NiSb$_{2}$Se$_{6}$ in C2/m was studied in HSE06, where its calculated band gap E$_{g}$ equals 0.00 eV.
Within CAM-B3LYP, cubic GaN (+1.6% uniaxial strain along [110]) is found to have a calculated band gap E$_{g}$ of 5.96 eV. Experiment gives unstrained GaN (zincblende, F-43m) a band gap of 3.3 eV (0 K, direct).